DFT results

Crystal; Symmetry; Functional; Remark; net magnetic moment μ [Bohr magnetons per atom]
Ti3Ni2Be7; #166; r2SCAN; -; 0.3
BaCuB2O5; #47; r2SCAN; -; 0.0
LiMn2F6; #5; r²SCAN+U; -; 0.0
Zr5Fe2H12; Cmmm; r2SCAN; -; 0.0
spinel zinc thioaluminate; -; PBEsol; -; 0.0
Co2O2(SO4)·3H2O; #2; r²SCAN+rVV10; -; 0.0
Fe(OH)Cl2·H2O; #1; r²SCAN+rVV10; -; 0.0
CNSeCl; Pnma; r²SCAN+D4; -; 0.0
MgCo2Ni2Ga3; P4/nmm; r2SCAN; -; 0.0
MgMn2Ni3Si3; #62; r2SCAN; the magnetic order is undecided; 0.7
Hf3Ni2Ru3B2; Pbam; r2SCAN; -; 0.0
Tl2PbCr2O8; #166; r²SCAN+rVV10; -; 0.0